Computed values

1. Y₂GeI₂ (P3̄m1): r2SCAN+rVV10 conduction-band density of states effective mass 1.18 m_0, electron effective mass in the lightest direction 0.26 m_0, effective electron mass mn* in the direction of largest mass 1.35 m_0, splitting between the lowest and next conduction bands at the conduction band minimum 2.61 eV, hole DOS mass 1.98 m_0, hole effective mass in the lightest direction 0.66 m_0
2. LuTeCl (Pmmn): r²SCAN conduction-band density of states effective mass 1.64 m_0, electron effective mass in the lightest direction 0.68 m_0, effective electron mass mn* in the direction of largest mass 1.61 m_0, splitting between the lowest and next conduction bands at the conduction band minimum 0.00 eV, hole DOS mass 0.87 m_0, hole effective mass in the lightest direction 0.20 m_0
3. Na₂Pb₂O₃ (C2/c): r²SCAN conduction-band density of states effective mass 1.44 m_0, electron effective mass in the lightest direction 0.42 m_0, effective electron mass mn* in the direction of largest mass 2.67 m_0, splitting between the lowest and next conduction bands at the conduction band minimum 0.79 eV, hole DOS mass 5.83 m_0, hole effective mass in the lightest direction 2.38 m_0
4. Cs3Sb2I9 (P-3m1): r2SCAN+rVV10 conduction-band density of states effective mass 0.33 m_0, electron effective mass in the lightest direction 0.27 m_0, effective electron mass mn* in the direction of largest mass 0.32 m_0, splitting between the lowest and next conduction bands at the conduction band minimum 0.94 eV, hole DOS mass 2.43 m_0, hole effective mass in the lightest direction 0.44 m_0